First-principles data

Calculations on Sn2SiGe5 in Cm with r2SCAN (remark: doubtful: it includes the strain energy of another functional's geometry) yield an energy of mixing from SnSi3 and SnGe3 in the R3m structure of 1.082 meV/atom.